DFT results

orthorhombic Hf$_{2}$ZrNi$_{2}$Pd$_{2}$As$_{4}$ (space group #42)
functional: hybrid DFT (HSE06)
avg. distance from Pd to its 7 NNs: 2.607 angstrom